Simulation summary

| Formula | Space group | Method | Result |
|---|---|---|---|
| SrLa3Se4 | Cmmm | r²SCAN+rVV10 | computed Eg 0.00 eV |
| Ca2Au3Zn | Cm | r²SCAN | spectral width of the hyperbolic regime 0.00 eV; mean interband ε″ (800–2500 nm) 27 |